Calculated properties

formula & symmetry & functional & remark & Ta$_{3}$Sn–Ta$_{3}$In mixing energy (Pm$\bar{3}$n endmembers as reference) [meV atom⁻¹] \\
\hline
Ta$_{6}$InSn & Pm$\bar{3}$, #200 & GGA-PBEsol & doubtful: the cell and its end members may not have kept one structure & 4.655 \\